With r2SCAN+rVV10, we obtain for cubic CuI(100) with a cubic MnO(100) overlayer a work of separation W_sep of 0.586 J/m², a shortest interatomic distance across the interface of 1.98 Å and an interface dipole of -1.29 eV.

With r2SCAN+rVV10, we obtain for orthorhombic LaYO₃(001) with a tetragonal TaAs(101) overlayer (remark: this method failed a lab check: work of separation) a work of separation W_sep of 2.38 J/m².

Calculations on orthorhombic BaB₂Se₆(001) with a hexagonal CaP(101̄0) overlayer with r2SCAN+rVV10 with HSE06 band edges yield a valence band offset of the film with respect to the substrate of 1.28 eV and a conduction band offset of the film with respect to the substrate of -0.285 eV.

Calculations on rutile-type TiO₂(101) with an Au(001) overlayer with r2SCAN+rVV10 yield an interface spacing of 2.13 Å.

With r2SCAN+rVV10, we obtain for R-3m Sr3V2O8(0001) on Pm-3m KZnF3(100) a work of separation W_sep of 1.02 J/m², a shortest interatomic distance across the interface of 1.99 Å and an interface dipole of -1.81 eV.

Calculations on monoclinic Y₂MoO₆(110) with a cubic Ag(111) overlayer with r2SCAN+rVV10 (remark: this method failed a lab check: work of separation) yield a work of separation W_sep of 0.431 J/m².

With r2SCAN+rVV10, we obtain for Pm-3m SrHg(100) on Fm-3m NaCl(100), fit 2 a shortest interatomic distance across the interface of 3.17 Å and an interface dipole of 0.609 eV.

Calculations on cubic Si(100) with a tetragonal K₂MgH₄(001) overlayer, fit 3 with r2SCAN+rVV10 with HSE06 band edges yield a valence band offset of the film with respect to the substrate of -0.909 eV and a conduction band offset of the film with respect to the substrate of 2.58 eV.